* gas-phase ligand exchange Sb(N(CH3)2)3 + Zn(C2H5)2 → Sb(N(CH3)2)2(C2H5) + Zn(N(CH3)2)(C2H5): PBE0-D3(BJ)//ωB97X-D3(BJ) (remark: not checked against measurements) Δ‡H at 298 K (singlet PES, referenced to separated reactants) 37.6 kJ/mol
* reaction of Al(C2H5)2(CH3O) with CH3OH to form Al(C2H5)(CH3O)2 and C2H6 in the gas phase: PBE0-D3(BJ)//ωB97X-D3(BJ) (remark: the same calculation in ωB97M-V missed its lab check on activation energies) Δ‡H at 298 K (singlet PES, referenced to separated reactants) -26.1 kJ/mol
* protolytic cleavage of a ligand from MoBr4 by CH3CH(CH3)OH yielding Mo(CH3CH(CH3)O)Br3 and HBr in the gas phase: PW6B95-D3(BJ)//ωB97X-D3(BJ) (remark: the same calculation in ωB97M-V missed its lab check on activation energies; the saddle lies below the separated products) enthalpy of activation at 298 K (triplet pathway, from separated reactants) 3.9 kJ/mol
* the gas-phase oxidative addition IrH(CO)3 + Si2H6 → IrH(SiH3)2(CO)3: CCSD(T)//ωB97X-D3(BJ) (remark: the same calculation in ωB97M-V missed its lab check on activation energies; its basis overbinds saddles with such heavy atoms, so the barrier is probably too low) Δ‡H at 298 K (singlet PES, referenced to separated reactants) 17.8 kJ/mol
* vapor-phase reaction CpMo(CO)2(allyl) + SiH(CH3)3 ⟶ CpMo(CO)2H + Si(CH2CHCH2)(CH3)3: PBE0-D3(BJ)//ωB97X-D3(BJ) (remark: not checked against measurements) Δ‡H at 298 K (singlet PES, referenced to separated reactants) 168.8 kJ/mol
* reaction of SiF2(NH2)2 with NH3 to form SiF(NH2)3 and HF in the gas phase: r²SCAN-D4//ωB97X-D3(BJ) (remark: the same calculation in ωB97M-V missed its lab check on activation energies; the saddle lies below the separated products) Δ‡H at 298 K (singlet PES, referenced to separated reactants) 68.7 kJ/mol
* Pt(acac)2(g) + NH2(g) → Pt(CH3C(O)CHC(CH2)O)(acac)(g) + NH3(g), acac: acetylacetonate: PBE0-D3(BJ)//ωB97X-D3(BJ) (remark: the same calculation in ωB97M-V missed its lab check on activation energies) doublet TS enthalpy relative to isolated reactants (T = 298 K) 9.2 kJ/mol
* gas-phase abstraction Sc(MeCp)3 + CH3 → Sc(cyclo[C(CH2)CHCHCHCH])(MeCp)2 + CH4: r²SCAN-D4//ωB97X-D3(BJ) (remark: the same calculation in ωB97M-V missed its lab check on activation energies) doublet TS enthalpy relative to isolated reactants (T = 298 K) 19.9 kJ/mol
* the gas-phase protolysis Sn(CH3)3F + HF → Sn(CH3)2F2 + CH4: ωB97M-V//ωB97X-D3(BJ) (remark: this method missed its lab check on activation energies) Δ‡H at 298 K (singlet PES, referenced to separated reactants) 68.3 kJ/mol
* the gas-phase protolysis SiCl(CH3)3 + CH3C(O)OH → Si(CH3)3(OC(CH3)(O)) + HCl: PW6B95-D3(BJ)//ωB97X-D3(BJ) (remark: the same calculation in ωB97M-V missed its lab check on activation energies) Δ‡H at 298 K (singlet PES, referenced to separated reactants) 88.4 kJ/mol
* gas-phase abstraction Ti(CH3CH(CH3)O)4 + H → Ti(CH3CH(CH3)O)3(CH3C(CH3)O) + H2: ωB97M-V//ωB97X-D3(BJ) (remark: this method missed its lab check on activation energies) doublet TS enthalpy relative to isolated reactants (T = 298 K) 9.0 kJ/mol
* gas-phase ligand exchange Ir(acac)3 + AlH3 → IrH(acac)2 + AlH2(acac), acac: acetylacetonate: PW6B95-D3(BJ)//ωB97X-D3(BJ) (remark: not checked against measurements; part of the path wasn't followed, so the barrier may be higher; a far lower saddle may exist) Δ‡H at 298 K (singlet PES, referenced to separated reactants) -56.8 kJ/mol
* gas-phase protolysis Ru(acac)2(CO)2 + HCl → Ru(acac)Cl(CO)2 + Hacac, Hacac: acetylacetone (enol), acac: acetylacetonate: PBE0-D3(BJ)//ωB97X-D3(BJ) (ωB97X-V for some structures) (remark: the same calculation in ωB97M-V missed its lab check on activation energies) Δ‡H at 298 K (singlet PES, referenced to separated reactants) 65.1 kJ/mol
* reaction of WO2(OH)Cl with H2O to form WO2(OH)2 and HCl in the gas phase: r²SCAN-D4//ωB97X-D3(BJ) (remark: the same calculation in ωB97M-V missed its lab check on activation energies) Δ‡H at 298 K (singlet PES, referenced to separated reactants) 24.3 kJ/mol
* reaction of Zr(CH3O)Cl3 with CH3OH to form Zr(CH3O)2Cl2 and HCl in the gas phase: PBE0-D3(BJ)//ωB97X-D3(BJ) (remark: the same calculation in ωB97M-V missed its lab check on activation energies; the saddle lies below the separated products) Δ‡H at 298 K (singlet PES, referenced to separated reactants) 3.7 kJ/mol
* the gas-phase protolysis MoCp2Cl2 + HCl → MoCpCl3 + CpH: r²SCAN-D4//ωB97X-D3(BJ) (remark: the same calculation in ωB97M-V missed its lab check on activation energies; spin-contaminated; part of the path wasn't followed, so the barrier may be higher) Δ‡H at 298 K (singlet PES, referenced to separated reactants) 98.8 kJ/mol
* gas-phase oxidative addition NbCp(CO)3 + SiH2Cl2 → Nb(SiH2Cl)CpCl(CO)3: PBE0-D3(BJ)//ωB97X-D3(BJ) (remark: the same calculation in ωB97M-V missed its lab check on activation energies; part of the path wasn't followed, so the barrier may be higher) Δ‡H at 298 K (singlet PES, referenced to separated reactants) -30.7 kJ/mol
* the gas-phase ligand exchange Cu(acac)2 + Al(CH3)3 → Cu(acac)(CH3) + Al(acac)(CH3)2, acac: acetylacetonate: r²SCAN-D4//ωB97X-D3(BJ) (remark: not checked against measurements) doublet TS enthalpy relative to isolated reactants (T = 298 K) -5.4 kJ/mol
* the gas-phase protolysis GeH2(OCH3)2 + CH3OH → GeH(OCH3)3 + H2: r²SCAN-D4//ωB97X-D3(BJ) (remark: the same calculation in ωB97M-V missed its lab check on activation energies) Δ‡H at 298 K (singlet PES, referenced to separated reactants) 117.5 kJ/mol
* gas-phase abstraction Al(N(CH3)2)3 + H → Al(CH3NCH2)(N(CH3)2)2 + H2: ωB97M-V//ωB97X-D3(BJ) (remark: this method missed its lab check on activation energies) doublet TS enthalpy relative to isolated reactants (T = 298 K) 10.8 kJ/mol
* reaction of SiCl(CH3)2(OCH3) with CH3OH to form SiCl(CH3)(OCH3)2 and CH4 in the gas phase: CCSD(T)//ωB97X-D3(BJ) (remark: the same calculation in ωB97M-V missed its lab check on activation energies) Δ‡H at 298 K (singlet PES, referenced to separated reactants) 157.9 kJ/mol
* gas-phase protolysis SiH3N(CH3)2 + (CH3)3CNH2 → SiH2(N(CH3)2)(NHC(CH3)3) + H2: r²SCAN-D4//ωB97X-D3(BJ) (remark: the same calculation in ωB97M-V missed its lab check on activation energies) Δ‡H at 298 K (singlet PES, referenced to separated reactants) 118.4 kJ/mol
* reaction of Sn(CH3)(NH2)3 with NH3 to form Sn(NH2)4 and CH4 in the gas phase: CCSD(T)//ωB97X-D3(BJ) (remark: the same calculation in ωB97M-V missed its lab check on activation energies; its basis overbinds saddles with such heavy atoms, so the barrier is probably too low) Δ‡H at 298 K (singlet PES, referenced to separated reactants) 151.1 kJ/mol
* the gas-phase protolysis TaBr5 + HN(CH3)2 → Ta(N(CH3)2)Br4 + HBr: PW6B95-D3(BJ)//ωB97X-D3(BJ) (remark: the same calculation in ωB97M-V missed its lab check on activation energies; part of the path wasn't followed, so the barrier may be higher) Δ‡H at 298 K (singlet PES, referenced to separated reactants) 35.4 kJ/mol